Simulation summary

Formula, Symmetry, System, Method, Ionization energy [eV], lab value
silica (SiO2), P21, "(100) facet, slab thickness = 4.4 Å", PBE0@PBE, 10.13, SiO2 (amorphous): ionisation energy = 9.4 eV